First-principles data

Calculations on chlorine hopping between interstitial positions in hexagonal vanadium nitride (P-6m2) (Cl substitutional on a N site by kick-out in the ground state, highest saddle of [001] migration, Cl coordinated by 2 N + 3 V, host N atoms off their lattice sites) with r2SCAN yield a vibrational energy ħω of Cl in the fixed host (lowest of three modes) of 59 meV, a vibrational energy ħω of Cl in the fixed host (middle of three modes) of 59 meV and a vibrational energy ħω of Cl in the fixed host (highest of three modes) of 69 meV.